Computed values

Q: What does rev-vdW-DF2 give for F at a subsurface interstitial site of W(100) (areal fluorine concentration 1.2 nm⁻², lowest-energy configuration with the atom 2.15–4.3 Å below the surface) (remark: this method missed its lab check on pure metals)?
A: The ΔE_abs = E(host + F) + ½ E(H2, gas) − E(host) − E(HF, gas) is 5.39 eV and the relative energy vs. surface F is 7.15 eV.

Q: What does RPBE on rescaled rev-vdW-DF2 geometries give for interstitial O in the subsurface region of the Si-terminated C49 TiSi2(021) surface (axes a < c < b, 1.2 O atoms/nm², most stable site up to 2.37 Å deep) (remark: the same calculation in rev-vdW-DF2 missed its lab check on pure metals; the real surface would probably be partly covered by its own adatoms; metastable, as a structure with a displaced host atom lies lower)?
A: The oxygen absorption energy from H2O gas with release of H2 gas (positive = endothermic) is 1.47 eV and the relative energy vs. surface O is 2.38 eV.

Task: estimate the BEEF-vdW on rescaled rev-vdW-DF2 geometries result for C at a subsurface interstitial site of Ru(10-11) (C: 1.5 at./nm², strongest-binding site ≤ 2.15 Å deep) (remark: the same calculation in rev-vdW-DF2 missed its lab check on pure metals).
Answer: C absorption energy relative to CH4(g) − 2 H2(g) (negative if exothermic) 2.24 eV and relative energy vs. surface C 1.54 eV